Simulation summary

* trigonal V$_{2}$BaF$_{6}$ in No. 162: M06-SX (remark: not the ground state) calculated energy gap 3.31 eV
* triclinic Ga$_{2}$CuLiSeS$_{3}$ in No. 1: r²SCAN+rVV10 heat of formation -0.95 eV/atom
* tetragonal CuSr$_{2}$O$_{4}$ in No. 139: v2-sregTM calculated energy gap 0.00 eV
* NaInS2 in P-3m1: PET-OMat-S (machine-learned potential) G$_{VRH}$ 24.08 GPa, Hill-averaged Young's modulus 61.14 GPa, elastic constant C$_{11}$ 96.12 GPa, elastic constant C$_{12}$ 37.51 GPa, elastic constant C$_{13}$ 14.43 GPa, elastic constant C$_{33}$ 79.73 GPa
* cubic RhScSe in No. 216: optB88-vdW volume per atom 19.2 Å³/atom
* tetragonal La$_{2}$SrS$_{2}$F$_{4}$ in No. 139: HISS calculated energy gap 3.13 eV
* BaSr2Al4O9 in R-3m: r²SCAN lowest zone-center optical phonon frequency (negative if imaginary) -81.46 cm^-1, one-third of the trace of the high-frequency dielectric tensor 3.569, directionally averaged long-wavelength refractive index 1.889, double refraction (n$_{e}$ − n$_{o}$) 0.007
* orthorhombic Ni$_{2}$ZrMg in No. 71: HSE volume per atom 14.9 Å³/atom
* tetragonal SnAlMg$_{6}$ in No. 123: OFR2 volume per atom 20.9 Å³/atom
* trigonal Cd$_{2}$BaN$_{2}$ in No. 164: PET-OMAD-S (machine-learned potential) volume per atom 17.5 Å³/atom
* Lu2RuNi3 in R-3m: PET-OMat-S (machine-learned potential) elastic constant C$_{44}$ 47.55 GPa, VRH Poisson's ratio 0.331, longitudinal sound velocity v$_{l}$ (polycrystalline) 4.305 km s⁻¹, speed of sound (shear waves, polycrystal) 2.165 km s⁻¹, Debye temperature (elastic) 291.4 K
* orthorhombic ordered Sn$_{0.375}$Si$_{0.125}$Ge$_{0.5}$ in No. 38: GGA-PBEsol volume per atom 26.8 Å³/atom
* montroydite (mercuric oxide): r²SCAN+D3(BJ) (remark: doubtful) avg. NN distance r$_{NN}$ 2.032 angstrom
* YZrO2 in P4/mmm: GGA-PBEsol heat of formation -2.67 eV/atom
* D022 Pd$_{3}$V, +2% biaxial strain in the (001) plane: PBEsol+DMFT largest long-lived d-shell local moment in the paramagnetic state 1.232 Bohr magnetons, largest instantaneous d-shell magnetic moment 2.278 Bohr magnetons, quasiparticle mass enhancement 1.960
* orthorhombic Al$_{2}$Ta$_{3}$Zr in No. 42, on the lattice of ZrTa3Ga2: HISS density of states N(E) averaged over approximately E$_{F}$ ± 0.2 eV 0.342 states/eV per atom
* rhombohedral ThNF (thorium nitride fluoride) in No. 166, +2.25% biaxial strain in the (0001) plane: SevenNet-0 (machine-learned potential) volume per atom 16.2 Å³/atom
* hexagonal GaLaGe in No. 191: GGA-PBEsol volume per atom 22.8 Å³/atom
* rhombohedral Al$_{5}$N$_{4}$Sb in No. 160: LDA density of states N(E) averaged over approximately E$_{F}$ ± 0.2 eV 0.095 states/eV per atom
* tetragonal Hg$_{3}$BeS$_{4}$ in No. 121: GW (G₀W₀@r²SCAN) calculated energy gap 1.31 eV
* Si4GeSn3 in Pmm2, +1.6% biaxial strain in the (010) plane: GFN1-xTB (tight binding) volume per atom 26.1 Å³/atom
* MgGe2I6 in C2/m: vdW-DF-C09 heat of formation -1.24 eV/atom
* BaSrCdB2O6 in Cm: r²SCAN+D3(BJ) static relative permittivity 11.6
* cubic ordered Sr$_{0.75}$Ca$_{0.25}$O in No. 221: GGA-PBEsol volume per atom 16.1 Å³/atom